First-principles data

CaMo6S8 (space group P-1, no. 2), no spin; DFT-r2SCAN; D_calc 4.74 g cm⁻³; cohesive energy of the solid 4.95 eV/atom; density of states at the Fermi level 0.15 per eV per atom
I (space group P3121); DFT-PBE; D_calc 4.39 g cm⁻³; E_hull (compound itself excluded from the hull) 113 meV/atom; cohesive energy of the solid 1.21 eV/atom; density of states at the Fermi level 1.13 per eV per atom [experiment: I (Cmce): cohesive energy = 1.107 eV per atom (enthalpy of atomization); I2 (Cmce): density = 4.9 g/cm³ (298 K)]